Crystal & Symmetry & System & Functional & Remark & Substitution energy [eV] \\
\hline
iridium silicide (Ir$_{3}$Si) & #140 & substitutional Bi on the Si site, 1/8 substitution & DFT-PBEsol & - & 4.22 \\
indium niobium oxide (InNbO$_{4}$) & #13 & substitutional Li on the In site, 1/8 substitution & MS1 & doubtful: it includes the strain energy of another functional's geometry & 3.07 \\
ordered In$_{0.4}$Ga$_{0.6}$As$_{0.6}$Sb$_{0.4}$ & #8 & substitutional Te on the As site (site 1 of 3), 1/9 substitution & DFT (LDA) & doubtful: it includes the strain energy of another functional's geometry & 0.15 \\
ZrTiZnGa intermetallic & #119 & substitutional Nb on the Zr site, 1/8 substitution & DFT-r2SCAN & - & 0.34 \\
A15 Ta$_{3}$Au & - & substitutional Mn on the Au site, 1/8 substitution & BEEF-vdW & doubtful: it includes the strain energy of another functional's geometry & -0.74 \\
B2 FeSi & - & substitutional Au on the Fe site, 1/16 substitution & DFT-r2SCAN & doubtful & 4.16 \\
Mg$_{2}$CuAl intermetallic & #99 & substitutional Zn on the Mg site (next to 1 Al, 4 Cu and 8 Mg), 1/16 substitution & PET-MAD-S 1.6 (machine-learned potential) & - & 0.05 \\
Y$_{2}$GeMoO$_{8}$ & #82 & substitutional Ga on the Ge site, 1/4 substitution & DFT (LDA) & doubtful: it includes the strain energy of another functional's geometry & 1.99 \\
ordered In$_{0.2}$Al$_{0.8}$P & #119 & substitutional Sn on the In site, 1/5 substitution & DFT-PBEsol & - & 1.13 \\
barium gold sulfide (Ba$_{2}$AuS$_{3}$) & #12 & substitutional As on the Au site, 1/5 substitution & WC & doubtful: it includes the strain energy of another functional's geometry & 0.20 \\
sodium calcium vanadium oxide (NaCaVO$_{4}$) & #63 & substitutional Mo on the vanadium site, 1/4 substitution & SCAN+rVV10 & doubtful: it includes the strain energy of another functional's geometry & 3.20 \\
hafnium zirconium tantalum silicide (Hf$_{2}$ZrTaSi$_{2}$) & #42 & substitutional W on the Hf site, 1/12 substitution & MS-B86bl & doubtful: it includes the strain energy of another functional's geometry & 1.19 \\
vanadium nickel silicide (VNi$_{2}$Si$_{3}$) & #160 & substitutional As on the Si site (site 2 of 3), 1/12 substitution & DFT (LDA) & doubtful: it includes the strain energy of another functional's geometry & 0.93 \\
hafnium tungsten titanium oxide (Hf$_{2}$WTiO$_{8}$) & #6 & substitutional Cl on the O site (site 6 of 8), 1/16 substitution & DFT-PBEsol & doubtful & 3.44 \\
ordered In$_{0.5}$Al$_{0.5}$As$_{0.75}$Sb$_{0.25}$ & #156 & substitutional S on the Sb site, 1/4 substitution & r2SCAN+D3(BJ)-ATM+SOC & doubtful: it includes the strain energy of another functional's geometry & -0.45 \\
cobalt aluminum silicide (Co$_{2}$AlSi$_{2}$) & #164 & substitutional Ag on the Co site, 1/12 substitution & rMS-RPBEl & doubtful: it includes the strain energy of another functional's geometry & 2.39 \\